| compound | symmetry | case | theory | remark | defect formation enthalpy ΔHf [eV] |
|---|---|---|---|---|---|
| Y₆AlTe₂ | P-62m | neutral Y self-interstitial, 27-atom cell, from the pure elements | DFT-HSE06 | doubtful: it includes the strain energy of another functional's geometry | 2.28 |
| PtInF₆ | P-1 | neutral In vacancy, 32-atom cell, from the pure elements | DFT-r2SCAN | doubtful: it includes the strain energy of another functional's geometry | 4.68 |
| NaBa₄CuC₂O₁₀ | I-42m | neutral O self-interstitial, 36-atom cell, from the pure elements | DFT-r2SCAN | - | 1.05 |
| Pt₃Cu₅ | Cmmm | neutral Cu-on-Pt antisite (next to 8 Cu and 4 Pt), 32-atom cell, Pt-rich | DFT-PBEsol | - | 0.13 |
| Mn6Ga5 | P63/mmc | neutral H interstitial, 44-atom cell, Ga-rich | r2SCAN+rVV10 | doubtful: it includes the strain energy of another functional's geometry | 0.34 |
| Sn2Pt3S3Se7 | P3m1 | neutral S-on-Se antisite (site 3 of 7), 45-atom cell, from the pure elements | rVV10 | - | -0.34 |
| Zn₈S₄Se₃Te | Pmm2 | neutral Zn vacancy (site 5 of 5), 32-atom cell, from the pure elements | r2SCAN+rVV10 | doubtful: it includes the strain energy of another functional's geometry | 3.94 |
| CsNaHgTe₂ | C2/m | neutral Cs vacancy, 30-atom cell, from the pure elements | SevenNet-0 (machine-learned potential) | - | 2.26 |
| Zr₃Rh₂AuAl₃ | P-62m | neutral Al vacancy, 27-atom cell, from the pure elements | DFT-PBEsol | - | 2.31 |
| Ca₆Sn₂O | Fm-3m | neutral Sn vacancy, 36-atom cell, from the pure elements | DFT (LDA) | doubtful: it includes the strain energy of another functional's geometry | 3.77 |
| CoAgCu | C2/m | neutral Cu-on-Co antisite, 36-atom cell, from the pure elements | BEEF-vdW | doubtful: it includes the strain energy of another functional's geometry | -0.14 |
| Nb2Pt3S6Se4 | P3m1 | neutral Pt-on-S antisite (site 3 of 6), 45-atom cell, from the pure elements | vdW-DF3-opt2 | doubtful: it includes the strain energy of another functional's geometry | 1.08 |
| Mg2Zn5STe6 | R3m | neutral Te vacancy (site 2 of 6), 42-atom cell, from the pure elements | DFT (LDA) | doubtful: it includes the strain energy of another functional's geometry | 2.79 |
| Mg₃Pd₁₂Al | P4/mmm | neutral Al-on-Mg antisite (site 2 of 2), 32-atom cell, from the pure elements | DFT-r2SCAN | - | -0.60 |
| Ti5TaC5 | P-1 | neutral C vacancy (site 2 of 3), 33-atom cell, from the pure elements | DFT-r2SCAN | - | 2.38 |
| Ti₃AuAl₂ | P4/mmm | neutral H interstitial, 24-atom cell, from the pure elements | WC | doubtful: it includes the strain energy of another functional's geometry | -0.27 |
| Pt2CuZn | I4/mmm | neutral Pt vacancy, 32-atom cell, from the pure elements | DFT-r2SCAN | - | 1.53 |
| LaYAgZn | P4mm | neutral Y vacancy, 32-atom cell, from the pure elements | PET-OMat-S (machine-learned potential) | - | 1.99 |
| WVS3Te | P3m1 | neutral S-on-Te antisite (next to 3 W), 36-atom cell, from the pure elements | SCAN+rVV10 | doubtful: it includes the strain energy of another functional's geometry | -1.53 |
| TiMo2NbSe8 | Pmm2 | neutral Ti-on-Mo antisite (site 2 of 2), 24-atom cell, from the pure elements | rVV10 | - | -0.77 |
| Ca3TaO6 | R-3 | neutral O vacancy (site 2 of 2), 40-atom cell, from the pure elements | DFT-HSE06 | doubtful: it includes the strain energy of another functional's geometry | -2.53 |
| KGeO6I | P312 | neutral O interstitial, 27-atom cell, from the pure elements | MACE-MPA-0 (machine-learned potential) | - | 1.39 |
| Rb₄HCl₂Br | P2/m | neutral Cl vacancy (site 1 of 2), 32-atom cell, from the pure elements | r2SCAN+D3(BJ)-ATM | - | 4.92 |
| Ti₂NbRh₃ | P4/mmm | neutral Rh-on-Ti antisite, 24-atom cell, from the pure elements | DFT-PBEsol | doubtful | 0.98 |
| Cd₂Zn₄S₅Se | Cm | neutral Zn vacancy (site 4 of 4), 36-atom cell, from the pure elements | MACE-MPA-0 (machine-learned potential) | - | 3.19 |
| CdHg₃Te₄ | P-4m2 | neutral Te vacancy (next to 2 Cd and 2 Hg), 32-atom cell, from the pure elements | DFT-r2SCAN | - | 2.24 |
| NbMo3Se6Te2 | P3m1 | neutral Te vacancy (site 2 of 2), 36-atom cell, from the pure elements | OFR2 | doubtful: it includes the strain energy of another functional's geometry | 2.41 |
| La₂Ni₃AuAs₄ | P-4m2 | neutral La vacancy, 30-atom cell, from the pure elements | DFT-PBEsol | - | 4.33 |
| SnGe4Si | P1 | neutral Sn vacancy (next to 4 Ge), 24-atom cell, from the pure elements | DFT-PBEsol | - | 2.24 |
| Cu₂ZnO₄ | R3m | neutral O vacancy (site 1 of 4), 28-atom cell, from the pure elements | DFT-PBEsol | - | 0.48 |
| TaWSSe₃ | P3m1 | neutral Ta vacancy (next to 6 Se), 36-atom cell, from the pure elements | optB88-vdW | doubtful: it includes the strain energy of another functional's geometry | 3.84 |
| In3SbSe2 | I4/mmm | neutral Sb vacancy, 30-atom cell, from the pure elements | DFT-r2SCAN | - | 1.03 |